{"compound": "α-cristobalite SiO2(101) with 4.9 single silanols per nm²", "system": "etch step (*O)TiF3 + HF(g) + H2O(g) → *OH + H2O(g) + TiF4(g) (HF breaking the last Ti-O back bond, with H2O as the proton's relay; once the site has reacted with 2 HF; Ti in place of the reacting Si atom; the site also has a dative bond to *OH), 1.63 nm² cell", "method": "HSE06-D3(BJ)//r2SCAN+rVV10 with a ωB97M-V cluster correction", "remark": "r2SCAN+rVV10 missed its lab check on barriers; a higher saddle may lie on the way; the saddle covers only a later part of the step", "E_a (from the adsorbed state) [eV]": 0.74, "transition-state energy minus the sum of the isolated reactant energies [eV]": -0.58}